Calculated properties

* rhodium diarsenide (P2$_{1}$/c): LDA calculated direct gap E$_{g}$,dir 0.513 eV; vs experimental value: optical gap = 1.15 eV (powder, 298 K, diffuse reflectance)
* Mg$_{3}$PbSe$_{4}$ (I$\bar{4}$2m): HSE06 calculated band gap 2.23 eV
* Sb$_{2}$GeO$_{5}$ (Cmc2$_{1}$): PBEsol directionally averaged hole effective mass (harmonic mean) 2.373 m_0, G$_{H}$ 32.77 GPa, E$_{Hill}$ 83.84 GPa, ν$_{H}$ 0.279, longitudinal wave velocity of the polycrystalline aggregate 4.282 km s⁻¹
* CaLa$_{2}$Ga$_{3}$ (P4/mmm): LDA mean density of states in a window of roughly ±0.2 eV centred on E$_{F}$ 0.774 states/eV per atom
* HfAgPtZn (I$\bar{4}$m2): HSE06 mean density of states in a window of roughly ±0.2 eV centred on E$_{F}$ 0.440 states/eV per atom, Fermi-surface average of v$_{F}$ 6.117 10⁵ m/s, G$_{H}$ 27.48 GPa, E$_{Hill}$ 77.76 GPa, single-crystal elastic constant C11 203.5 GPa, single-crystal elastic constant C12 108.8 GPa
* Bi$_{4}$O$_{4}$TeS (Cmmm): MACE-MPA-0 (machine-learned potential) formation energy per atom -1.04 eV/atom
* CsK$_{3}$Au$_{2}$Bi$_{2}$ (Pm): r2SCAN (remark: doubtful) direction-averaged optical dielectric constant 7.697, n$_{avg}$ (long-wavelength limit, mean over directions) 2.774
* CsRb2NbSe3Te (Cm), +3% uniaxial strain along [010]: HISS volume per atom 40.5 Å^3/atom
* Heusler MnCo$_{2}$Si, +1% biaxial strain in the (001) plane, other dimensions held: PBEsol min. optical phonon freq. at Γ (imag. as negative) 252.0 cm^-1
* MgBi$_{2}$O$_{6}$ (P4$_{2}$/mnm), -0.5% biaxial strain in the (001) plane: PET-OMat-S (machine-learned potential) volume per atom 13.3 Å^3/atom
* TiTaNbIr (F$\bar{4}$3m), -1.5% biaxial strain in the (001) plane: r2SCAN min. optical phonon freq. at Γ (imag. as negative) 156.3 cm^-1
* AlB$_{3}$Sb$_{2}$As$_{2}$ (Cm): LDA volume per atom 17.5 Å^3/atom
* tellurium dioxide (C2): BEEF-vdW (remark: doubtful: it relaxed to a cell whose proportions differ from the given one's by over 8%) calculated band gap 3.19 eV; vs experimental value: TeO2 (α, P41212): optical gap = 3.75 eV
* Ca$_{4}$SbCl$_{5}$ (Immm): BLYP calculated band gap 1.51 eV
* IrRuSi$_{2}$ (Pmn2$_{1}$): PBEsol room-temperature resistivity 44.0 uOhm cm
* NbCoNiSi$_{2}$ (I$\bar{4}$m2): HSE12 (remark: doubtful; without LO-TO splitting) ω$_{max}$(Γ) 556 cm^-1